Within RPBE//r²SCAN+rVV10, a neutral Sb atom on As's site in clean GaAs(001)-c(4×4)β, strained by −3.0% in its plane (surface supercell of 1.20 nm²) (remark: r2SCAN+rVV10 missed its lab check) is found to have a segregation energy E(L1) − E(L8) of -0.89 eV, a segregation energy from the eighth atomic layer to the second atomic layer (a fourfold site next to two anions) (negative if favourable) of -0.42 eV, a segregation energy from the eighth atomic layer to the second atomic layer (a threefold site next to one anion) (negative if favourable) of -0.54 eV, an energy change on moving the substituent from the eighth atomic layer to the fourth (negative if favourable) of -0.16 eV and a segregation energy from the eighth atomic layer to the sixth atomic layer (negative if favourable) of 0.01 eV.